Calculated properties

monoclinic La₆SbAs₃Te₂ in C2/m was studied in r2SCAN+rVV10, where its average Bader volume of La equals 23.8 Å³, its average Bader volume of Sb equals 43.4 Å³, its average Bader volume of As equals 36.3 Å³ and its average Bader volume of Te equals 42.4 Å³. orthorhombic CsFeBr₄ in Pnma was studied in r2SCAN+U+rVV10, where its m*_DOS (electrons) equals 9.6 m0, its 300 K effective density of conduction-band states N_C equals 7.5e+20 cm⁻³, its energy distance to the next-lowest conduction band with the same spin orientation equals 0.00 eV, its hole mass equals 1.7 m0, its hole DOS mass m_dh equals 3.5 m0 and its VB effective density of states at 300 K equals 1.6e+20 cm⁻³. monoclinic Mn₂O(PO₄) in C2/c was studied in r2SCAN+U, where its average Bader volume of Mn equals 9.1 Å³, its average Bader volume of P equals 2.8 Å³ and its average Bader volume of O equals 14.3 Å³. Within r2SCAN, cubic VFeRuAl in F-43m is found to have a D(E_F) of 0.061 per eV per atom. Within r2SCAN, tetragonal Ca₂Ni₄GaGe₃ in P-4m2 is found to have a C11 of 171 GPa, a C12 of 48.3 GPa, a C13 of 92.8 GPa, a C33 of 151 GPa, a C44 of 50.1 GPa and a C66 of 30.6 GPa. monoclinic AsP₂ in C2/m was studied in r2SCAN+rVV10, where its mean atomic volume equals 23.1 Å³ per atom. Within r2SCAN, triclinic Li₆Ac₂O₅(O₂) in P-1 is found to have a V_zz at the Ac nucleus of -33.5 ×10²¹ V/m² and a quadrupole asymmetry parameter for actinium of 0.25. Within r2SCAN, hexagonal PdCd₂In in P6₃/mmc is found to have a V_zz at the In nucleus of 22.5 ×10²¹ V/m², a quadrupole asymmetry parameter for indium of 0.00, a magnitude of C_Q(In) of 420 MHz and a max. NQR freq. (In) of 70.0 MHz. orthorhombic Cd(NH₃)₂B₆O₁₀N₂H₆ in Fdd2 was studied in r2SCAN+rVV10, where its c-axis electron effective mass equals 0.54 m0, its electron m* (∥ b) equals 0.58 m0 and its effective mass of electrons along the crystallographic a axis equals 0.61 m0. tetragonal Nb₂MnNi₉ in P4/mmm was studied in r2SCAN, where its mean atomic volume equals 11.8 Å³ per atom. Within r2SCAN, tetragonal BaNi₂Ge₂ in I4/mmm is found to have an unscreened Drude plasma frequency ħω_p of 4.60 eV, a lowest unscreened intraband plasma energy over electric-field directions of 3.29 eV, a lowest plasmon energy of 12.17 eV, a plasmonic figure of merit −ε′/ε″ at 633 nm of 0.54, a solar absorptivity of the opaque material of 46 % and a luminous transmittance of a 10 nm thick film of 47 %. Within r2SCAN, Ce2UNpN6 in P21/c is found to have a density of states at the Fermi level with spin-orbit coupling of 0.51 per eV per atom.